DFT results

amorphous Si0.167C0.833:H (22 at.% H, ρ = 2.106 g/cm³) | r²SCAN+rVV10 (remark: a learned potential made the glass; this method failed its lab check; its conductivities tend to be low) | AF thermal conductivity at 100 K 0.364 W/mK | AF thermal conductivity at 150 K 0.576 W/mK | AF thermal conductivity at 200 K 0.752 W/mK | AF thermal conductivity at 250 K 0.894 W/mK | AF thermal conductivity at 400 K 1.17 W/mK | AF thermal conductivity at 500 K 1.27 W/mK
amorphous Ge25As5Se47Te23 | r²SCAN with HSE06's shift (remark: a learned potential made the glass) | refractive index n at λ = 1550 nm 3.123
amorphous Ni72Pt28 | r2SCAN meta-GGA (remark: a learned potential made the glass) | vibrational specific heat (harmonic, T = 500 K) 0.252 J/(g K) | vibrational specific heat (harmonic, T = 600 K) 0.253 J/(g K)
amorphous Zn46Si30Ga24 oxide | r²SCAN+rVV10 (remark: a learned potential made the glass; this method failed its lab check; its conductivities tend to be low) | κ_AF at 300 K 0.695 W/mK | 300 K thermal diffusivity 0.298 mm²/s